Computed values

Within r²SCAN, the 197Au Mössbauer spectrum of Mg2PdAu4Zn (P4/mmm) is found to have an electric quadrupole splitting at the gold nucleus of -0.95 mm/s, a V_zz(Au) of -8.43 ×10²¹ V/m² and an asymmetry parameter η of the Au EFG tensor of 0.60.
Within r²SCAN, the 197Au Mössbauer spectrum of Hf4CuAu (P4/mmm) is found to have an electric quadrupole splitting at the gold nucleus of -2.23 mm/s, a V_zz(Au) of -21.1 ×10²¹ V/m² and an asymmetry parameter η of the Au EFG tensor of 0.00.
The 197Au Mössbauer spectrum of Au3Sb (Pm-3m) was studied in r²SCAN, where its electric quadrupole splitting at the gold nucleus equals -0.63 mm/s, its V_zz(Au) equals -5.90 ×10²¹ V/m² and its asymmetry parameter η of the Au EFG tensor equals 0.00.
Within r²SCAN, the 197Au Mössbauer spectrum of SrAuGa2Al (Imm2) is found to have an electric quadrupole splitting at the gold nucleus of -1.01 mm/s, a V_zz(Au) of -9.50 ×10²¹ V/m² and an asymmetry parameter η of the Au EFG tensor of 0.08.
The 197Au Mössbauer spectrum of Mg4AuSn (R-3m) was studied in r²SCAN, where its electric quadrupole splitting at the gold nucleus equals -0.47 mm/s, its V_zz(Au) equals -4.41 ×10²¹ V/m² and its asymmetry parameter η of the Au EFG tensor equals 0.00.
Within r²SCAN, the 197Au Mössbauer spectrum of CaAu4Al3 (P4/mmm) is found to have an electric quadrupole splitting at the gold nucleus of -0.71 mm/s, a V_zz(Au) of -6.68 ×10²¹ V/m² and an asymmetry parameter η of the Au EFG tensor of 0.14.
Within r²SCAN, the 193Ir Mössbauer spectrum of Mg3IrPt2 (Cmmm) is found to have an electric quadrupole splitting at the iridium nucleus of 0.23 mm/s.
The 193Ir Mössbauer spectrum of FeGeIrO6 (P-31c) was studied in r²SCAN, where its electric quadrupole splitting at the iridium nucleus equals 1.05 mm/s, its V_zz(Ir) equals 6.79 ×10²¹ V/m² and its asymmetry parameter η of the Ir EFG tensor equals 0.00.
Within r²SCAN, the 193Ir Mössbauer spectrum of CrGeIrO6 (P42nm) is found to have an electric quadrupole splitting at the iridium nucleus of 3.47 mm/s, a V_zz(Ir) of 21.9 ×10²¹ V/m² and an asymmetry parameter η of the Ir EFG tensor of 0.39.
Within r²SCAN, the 197Au Mössbauer spectrum of Mg3AgAu (C2/m) is found to have an electric quadrupole splitting at the gold nucleus of 0.23 mm/s, a V_zz(Au) of 2.13 ×10²¹ V/m² and an asymmetry parameter η of the Au EFG tensor of 0.41.
Within r²SCAN, the 197Au Mössbauer spectrum of Sr2PdAuN (P4/mmm) is found to have an electric quadrupole splitting at the gold nucleus of -0.85 mm/s, a V_zz(Au) of -8.05 ×10²¹ V/m² and an asymmetry parameter η of the Au EFG tensor of 0.00.
The 197Au Mössbauer spectrum of Ca3Au2Al9 (Immm) was studied in r²SCAN, where its electric quadrupole splitting at the gold nucleus equals -0.92 mm/s, its V_zz(Au) equals -8.01 ×10²¹ V/m² and its asymmetry parameter η of the Au EFG tensor equals 0.69.
Within r²SCAN, the 193Ir Mössbauer spectrum of Y3Ir2PdSn3 (P-62m) is found to have an electric quadrupole splitting at the iridium nucleus of 6.62 mm/s, a V_zz(Ir) of 43.0 ×10²¹ V/m² and an asymmetry parameter η of the Ir EFG tensor of 0.00.
The 197Au Mössbauer spectrum of Sr8RhAgAu2 (P2/m) was studied in r²SCAN, where its electric quadrupole splitting at the gold nucleus equals -0.24 mm/s, its V_zz(Au) equals -2.23 ×10²¹ V/m² and its asymmetry parameter η of the Au EFG tensor equals 0.20.
The 193Ir Mössbauer spectrum of Fe2IrPt8 (C2/m) was studied in r²SCAN, where its electric quadrupole splitting at the iridium nucleus equals -0.34 mm/s, its V_zz(Ir) equals -2.17 ×10²¹ V/m² and its asymmetry parameter η of the Ir EFG tensor equals 0.15.
The 193Ir Mössbauer spectrum of CoIr2Te6 (C2/m) was studied in r²SCAN, where its electric quadrupole splitting at the iridium nucleus equals 1.66 mm/s, its V_zz(Ir) equals 9.41 ×10²¹ V/m² and its asymmetry parameter η of the Ir EFG tensor equals 0.97.